BaSrNi2O6 (Fm-3m) by HSE (remark: doubtful) → density of electronic states g(E) within roughly 0.4 eV on either side of the Fermi level 0.301 states/eV per atom, max. Γ phonon freq. (computed cell) 416.7 cm⁻¹
N3 Rb1 (P4/mmm) by r²SCAN → calculated VBM–CBM gap 4.2 eV
Be2 P4 Si1 Sn1 (I-4) by HSE → calculated VBM–CBM gap 1.7 eV
Ca2 Mg1 S3 (P-3m1) by GGA-PBEsol → softest optical mode frequency at q = 0 (negative if unstable) 128.1 cm⁻¹, average ε_∞ 5.366, α_V/3 (300 K) 14.15 ×10⁻⁶ K⁻¹, in-plane (⊥ c) coefficient of linear thermal expansion at room temperature 14.28 ×10⁻⁶ K⁻¹, c-axis coefficient of thermal expansion (CTE) at room temperature 13.89 ×10⁻⁶ K⁻¹, average Grüneisen parameter at room temperature 1.536
Te1 Zn1 (R3m) by r²SCAN+D3(BJ)-ATM → average ε_∞ 7.713, isotropically averaged refractive index n(λ → ∞) 2.777; vs experiment: Te1 Zn1 (cubic, F-43m): refractive index 2.99 (at 633 nm); Te1 Zn1 (sphalerite, F-43m): electronic permittivity 7.28
Ga1 Sb1 Te3 (P21/m) by r²SCAN+rVV10 → volume 32 Å3/atom
Pb1 Pt2 Si1 Ti2 (P-4m2) by HSE12s → volume 18 Å3/atom
MgTiO3 perovskite (Pnma) by HSE → calculated direct band gap 3.991 eV; vs experiment: MgTiO3 (geikielite, R-3): band gap 3.7 eV
Ag1 Al6 Sr1 (P4/mmm) by PET-OMat-S (machine-learned potential) → E_f -0.2 eV atom⁻¹
As1 O4 P1 (Cmcm) by B1WC → calculated VBM–CBM gap 5.1 eV
Sr3Ca3CoCu2Al3 (Cm), at 1 GPa by HSE03+SOC → calculated VBM–CBM gap 0.0 eV
pyrite-type SiN2, +2.4% biaxial strain in the (001) plane, other dimensions held by GGA-PBEsol → calculated direct band gap 5.394 eV